Calculated properties

AlIn₂As₂Sb (No. 156), at 3 gigapascals; DFT (LDA); calculated band gap: 0.0 eV
NbRuO₄ (No. 65), shear strain of +1.5% between the [100] and [010] directions; DFT-PBE; calculated band gap: 0.0 eV
TeMoO₆ (No. 127); DFT-PBEsol; calculated band gap: 0.4 eV
PbCoH₃ (No. 63), under biaxial strain of +2.4% in the (010) plane; r²SCAN+rVV10; calculated band gap: 0.0 eV